r2SCAN meta-GGA predicts that an O atom (bonded to 2 In and 2 Zn; 3.58 Å from the defect) at interstitial H (charge +1; as a hydroxyl; nearest metals In at 2.4 Å, Zn at 2.5 Å, Zn at 2.6 Å, In at 2.6 Å and In at 2.6 Å) in amorphous In-Ga-Zn-O (In:Ga:Zn = 3:1:1) (remark: not checked against measurements; a learned potential made the glass; without the cell's charged background, about 0.2 eV higher per unit of positive charge; with the core hole its sign may differ) has an initial-state ΔBE(O 1s) vs. the O mean in the defect-free film of 0.00 eV and a defect-induced initial-state shift in the O 1s binding energy of the same atom of 0.25 eV.

RPBE predicts that bulk diffusion of Ni in Rh (remark: the same calculation in r2SCAN missed its lab check) has a relative energy of substitutional Ni, referenced to the most stable Ni state there of 0.00 eV and an energy of the Ni–vacancy complex on Rh sites above the most stable Ni configuration there of 1.68 eV.

LAK on r2SCAN geometries gives a Zn atom (bonded to 4 O; 2.92 Å from the defect) at an O vacancy holding one H (charge +1; as H on metal; the missing O was bonded to 2 In, 1 Ga and 1 Zn; nearest metals In at 2.0 Å, In at 2.1 Å, Ga at 2.7 Å, Zn at 2.9 Å and Zn at 3.0 Å) in amorphous In-Ga-Zn-O (In:Ga:Zn = 3:2:1) (remark: such values missed their lab check; a learned potential made the glass) a C_Q(⁶⁷Zn) of 28.9 MHz.

ωB97M-V without VV10//ωB97X-D3(BJ) gives gaseous YCl2(OSiMe3) (name: dichloro(trimethylsiloxo)yttrium) (remark: not checked against measurements) a mean static electronic polarizability volume α′ of 19.3 Å^3.